r²SCAN+rVV10 predicts that NaLaSe2 (space group I41/amd) has a shear modulus of elasticity of 25 GPa and an E-modulus of 63 GPa.
DFT-r2SCAN gives V₄GaSiC₂ (space group No. 187) a B_0 of 203 GPa.
DFT-r2SCAN gives Cr₄GaB₄ (space group No. 47) a shear modulus of elasticity of 137 GPa and an E-modulus of 330 GPa.
r²SCAN+U predicts that double perovskite La₂MgSnO₆ has a shear modulus of elasticity of 78 GPa and an E-modulus of 198 GPa.
DFT-HSE06 predicts that CuSbS₃ (space group No. 148) has a theoretical energy band gap of 0.87 eV.
DFT-PBEsol gives Ti₃Al₇ (space group No. 12) a calculated density of 3.56 g/cc, an energy relative to competing phases of 27 meV/atom and a DOS(E_F) of 0.49 per eV per atom.
r²SCAN+rVV10 predicts that Hg₃(BF₄)AsTe (space group No. 156) has a B_0 of 20 GPa.
DFT-r2SCAN predicts that Rb2Zn3Mo6O16 (space group P-3m1) has a shear modulus of elasticity of 52 GPa and an E-modulus of 136 GPa.
DFT-r2SCAN predicts that TiRe₄Si₅ (space group No. 65) has a theoretical energy band gap of 0.45 eV.
DFT-r2SCAN gives WSeS (space group No. 187) an average volume per atom of 20.4 Å^3/atom.
DFT-r2SCAN gives Y₁₇Zr₂₀N₄₀ (space group No. 160) an average volume per atom of 13.6 Å^3/atom.
DFT-PBEsol gives a (0001)-oriented HfTi₂SbN₂ surface (space group No. 194) a surface energy of 1.07 J m⁻².
DFT-PBEsol predicts that a (221)-oriented Ni₄GaSi₇ surface (space group No. 215) (spin-unpolarized) has a surface energy of 1.42 J m⁻².
r²SCAN+rVV10 gives LaGdBi₁₄Te₁₆Se₁₆ (space group No. 1) a calculated density of 7.21 g/cc, an energy relative to competing phases of 64 meV/atom and a cohesive energy (E_coh) of 3.11 eV per atom.
HSEsol gives Cs₂GaAlTe₄ (space group No. 5) a magnetic moment per atom of 0.00 Bohr magnetons per atom.
GW (G₀W₀@r²SCAN) gives Rb₂Cr₂O₇ (space group No. 15) (start: r²SCAN) a theoretical energy band gap of 5.68 eV.
r²SCAN+rVV10 predicts that CsBa₃I₆ (space group No. 11) has a formation energy of -1.90 eV per atom.
DFT-r2SCAN predicts that Mg₃Co₄ZnSnGe₃ (space group No. 129) has a formation energy of -0.14 eV per atom.
DFT-r2SCAN predicts that a (103)-oriented Mo₃Si₄ surface (space group No. 139) has a workfunction of 4.90 eV.
the study of adsorption in HSE06 (starting from r²SCAN's structures) gives a (0001)-oriented LuAg₃O₆ surface (space group No. 152) (slab: large) an adsorption energy E_ads of OH calculated with the HSE06 hybrid functional of 1.96 eV.
DFT-r2SCAN gives IrGeAs (space group No. 31) a shear modulus of elasticity of 112 GPa and an E-modulus of 275 GPa.
r²SCAN+rVV10 gives Cs₂La₂S₃ (space group No. 164) a formation energy of -1.93 eV per atom.
DFT-r2SCAN predicts that Zn9Ge8Ta2O30 (space group R3) has a shear modulus of elasticity of 66 GPa and an E-modulus of 179 GPa.
DFT-r2SCAN gives Al₂B₇C₈N₃ (space group No. 38) an average volume per atom of 10.8 Å^3/atom.